DFT results

crystal, symmetry, system, theory, result
hexagonal TaCu3Al2, P6_3/mmc, -, DFT-HSE06, density of states within about 0.4 eV of the Fermi level 0.258 states/eV per atom
Mn3Pt4Ni, Cmmm, +3.6% uniaxial strain along [100], SOGGA, density of states within about 0.4 eV of the Fermi level 0.889 states/eV per atom; largest spin moment on one atom 3.512 μB
monoclinic Ti8C2N3, C2/m, ε_biax = +1.5% in the (001) plane, DFT-r2SCAN, "density of states within about 0.4 eV of the Fermi level 0.522 states/eV per atom; energy relative to the unstrained cell 6.499 meV/atom; mean in-plane stress, positive in tension 5.871 GPa"
triclinic Ni8PdAuSn2, P-1, pressure: 2.5 GPa, WC, density of states within about 0.4 eV of the Fermi level 1.316 states/eV per atom
orthorhombic NiAu8In5, Amm2, -, DFT-PBEsol, density of states within about 0.4 eV of the Fermi level 0.336 states/eV per atom
monoclinic Ca2Ag2ZnNi7, Pm, -, MS-PBEl, density of states within about 0.4 eV of the Fermi level 0.973 states/eV per atom
monoclinic Ba2AgB2Se6, C2/m, -, vdW-DF2, density of states within about 0.4 eV of the Fermi level 0.228 states/eV per atom
tetragonal HfFe4Al8, I4/mmm, pressure: 10 GPa, DFT-r2SCAN, density of states within about 0.4 eV of the Fermi level 0.402 states/eV per atom; spin polarisation near the Fermi level -24.33 %; largest spin moment on one atom 1.670 μB